Calculated properties

formula	symmetry	case	theory	theoretical band-gap energy [eV]
C3Si	No. 115	(001) biaxial strain, ε∥ = +2%, ε⊥ = 0	HSE06 hybrid DFT	2.51